Computed values

With optB88-vdW, we obtain for the (100) surface plane of Ti-Nb compound TiNb4 in C2/m (6.7 Å thick film) a density of states within about 0.2 eV of the Fermi level of 1.319 states/eV per atom.

Calculations on the (10-10) surface of U2Co3Si in P63/mmc (8.7 Å film) with PBEsol+SOC yield a density of states within about 0.2 eV of the Fermi level of 1.755 states/eV per atom, a largest spin moment on one atom of 1.265 μB and a largest orbital moment on one atom, in size of 0.874 μB.

Calculations on the (010) surface plane of Mg-Y-Ir-Zn compound MgY3Ir3Zn2 in Amm2 (12.2 Å thick film) with SG4 yield a density of states within about 0.2 eV of the Fermi level of 0.423 states/eV per atom.

With BEEF-vdW, we obtain for the (100) surface plane of Rh-Al compound Rh3Al in I4/mmm (3.8 Å thick film) a density of states within about 0.2 eV of the Fermi level of 1.612 states/eV per atom.

With PBEsol, we obtain for the (110) surface plane of Cl2I4Rb2Tc in C2/m (6.1 Å thick film) a density of states within about 0.2 eV of the Fermi level of 1.511 states/eV per atom.

With HSE06, we obtain for the (001) surface plane of NaCl-type plutonium monoantimonide (6.1 Å thick film) a density of states within about 0.2 eV of the Fermi level of 0.089 states/eV per atom, a spin polarisation near the Fermi level of 79.77 % and a largest spin moment on one atom of 4.888 μB.

Calculations on the La-Ag-Zn compound LaAg2Zn2 in I4/mmm with v2-sregTM yield a density of states within about 0.2 eV of the Fermi level of 0.754 states/eV per atom.

Calculations on the (100) surface plane of strontium gold arsenide (SrAuAs) in I4_1md (8.8 Å thick film) with PBEsol yield a density of states within about 0.2 eV of the Fermi level of 0.338 states/eV per atom.

Calculations on the (100) surface plane of strontium ruthenium rhodium phosphide (SrRuRhP2) in I-4m2 (5.9 Å thick film) with HSE03 yield a density of states within about 0.2 eV of the Fermi level of 0.545 states/eV per atom.

With HSE12s, we obtain for the (0001) surface plane of zirconium titanium germanide (ZrTi6Ge4) in R-3m (7.0 Å thick film) a density of states within about 0.2 eV of the Fermi level of 0.795 states/eV per atom.

With SCAN+rVV10, we obtain for the (100) surface of ZrNiCuSi2 in I-4m2 (7.4 Å film) a density of states within about 0.2 eV of the Fermi level of 0.582 states/eV per atom.

Calculations on a (0001) film of HfPd3 (about 12 Å thick, with Ag for the outermost Pd) with PBEsol yield a density of states within about 0.2 eV of the Fermi level of 0.392 states/eV per atom.